DFT results

formula  space group  theory  result
Ca2Ir3AgSn4  P-4m2, #115  r²SCAN  states at Fermi level with spin-orbit coupling 0.54 per eV per atom
PtAu2In4  P-1, #2  r²SCAN  states at Fermi level with spin-orbit coupling 0.38 per eV per atom
Ti13Bi3  Amm2, #38  r²SCAN  states at Fermi level with spin-orbit coupling 0.57 per eV per atom
Y2Pd3AuAl4  P-4m2, #115  r²SCAN  states at Fermi level with spin-orbit coupling 0.59 per eV per atom
Ca4Cu3Sb8  P-4m2, #115  r²SCAN+rVV10  states at Fermi level with spin-orbit coupling 0.47 per eV per atom
La20Cr8C12Te7  Fm-3m  r²SCAN  states at Fermi level with spin-orbit coupling 0.39 per eV per atom
LiTl  Cmce, #64  r²SCAN  states at Fermi level with spin-orbit coupling 0.29 per eV per atom
Ra4YbMn3O12  R-3m, #166  r²SCAN+U  states at Fermi level with spin-orbit coupling 0.20 per eV per atom
MgAu7  I4/mmm, #139  r²SCAN  states at Fermi level with spin-orbit coupling 0.27 per eV per atom
CuSn  Cmcm, #63  r²SCAN  states at Fermi level with spin-orbit coupling 0.31 per eV per atom
Ni2AuSn2Sb2  R-3m, #166  r²SCAN  states at Fermi level with spin-orbit coupling 0.45 per eV per atom
Hf2TiNi2Pd2As4  Pm, #6  r²SCAN  states at Fermi level with spin-orbit coupling 0.17 per eV per atom
SrAgSn3  I4mm, #107  r²SCAN  states at Fermi level with spin-orbit coupling 0.26 per eV per atom
Sr2Au4SnSb3  P-4m2, #115  r²SCAN+rVV10  states at Fermi level with spin-orbit coupling 0.35 per eV per atom
Zr6BSb2  P-62m, #189  r²SCAN  states at Fermi level with spin-orbit coupling 0.31 per eV per atom
Zr8C3Bi2N3  P-3m1, #164  r²SCAN  states at Fermi level with spin-orbit coupling 0.37 per eV per atom
zirconium ditelluride (ZrTe2)  P63mc, #186  r²SCAN+rVV10  states at Fermi level with spin-orbit coupling 0.29 per eV per atom
Y2HfIr2In3  Amm2, #38  r²SCAN  states at Fermi level with spin-orbit coupling 0.48 per eV per atom
NiSn4  Fddd  r²SCAN  states at Fermi level with spin-orbit coupling 0.43 per eV per atom
Pd8PtAl2  C2/m, #12  r²SCAN  states at Fermi level with spin-orbit coupling 0.74 per eV per atom
La2Au4Zn3Ga  P-4m2, #115  r²SCAN  states at Fermi level with spin-orbit coupling 0.61 per eV per atom
CaYPt2  P4/mmm  r²SCAN  states at Fermi level with spin-orbit coupling 0.41 per eV per atom; cohesive energy with spin-orbit coupling 5.21 eV/atom
LaFeSb2  Pmma, #51  r²SCAN  states at Fermi level with spin-orbit coupling 0.41 per eV per atom
ScHf3Ru4  Pmmm, #47  r²SCAN  states at Fermi level with spin-orbit coupling 0.22 per eV per atom; cohesive energy with spin-orbit coupling 6.65 eV/atom